We ran r²SCAN on HfZr₂Ni₂ (space group Pnnm) and found that its formation energy from the elements is -0.35 eV/atom.

When WFe₄₂Ge₁₃As₂ (space group I4mm) is calculated with r²SCAN, the formation energy from the elements is -0.05 eV/atom.

We ran r2SCAN+rVV10 on Mg₃Cd₂Be₅Te₁₀ (space group P1) and found that its formation energy from the elements is -0.61 eV/atom.

Measurements on NiSi2 (Fm-3m) find a formation enthalpy of -94.5 kJ/mol (298 K). When CaF2-type nickel disilicide is calculated with r²SCAN, the formation energy from the elements is -0.35 eV/atom.

When Zr3In2C2Bi2 (space group R-3m) is calculated with r2SCAN+rVV10, the formation energy from the elements is -0.59 eV/atom.

We ran r²SCAN on Ta₃Ga₂B₄ (space group Immm) and found that its formation energy from the elements is -0.55 eV/atom.

When Ti₇Ta₅Pd₁₆ (space group P4/mmm) is calculated with r²SCAN, the formation energy from the elements is -0.54 eV/atom.

When Ti₄V₂Ga₂Ge₄C₃ (space group C2/c) is calculated with GGA-PBEsol, the formation energy from the elements is -0.62 eV/atom.

When Ba4Bi2RhIrO10 (space group C2) is calculated with r²SCAN, the formation energy from the elements is -1.92 eV/atom.

When IrPt₅Zn₃Al₃ (space group P3m1) is calculated with MS2, the formation energy from the elements is -0.73 eV/atom.

When CaLaAsTe (space group P4/mmm) is calculated with GGA-PBEsol, the formation energy from the elements is -1.52 eV/atom.

When Ta₆WN₇ (space group P-6) is calculated with r²SCAN, the formation energy from the elements is -1.18 eV/atom.

We ran r2SCAN+rVV10 on TaNBrCl (space group C2/m) and found that its formation energy from the elements is -1.33 eV/atom.

We ran r2SCAN+rVV10 on Y₂Se₃ (yttrium(III) selenide) (space group P-3m1) and found that its formation energy from the elements is -2.11 eV/atom.

When Nb2ZnN (space group Cmcm) is calculated with r²SCAN, the formation energy from the elements is -0.72 eV/atom.

When Li₄AgI₅ (space group I-4) is calculated with r2SCAN+rVV10, the formation energy from the elements is -1.14 eV/atom.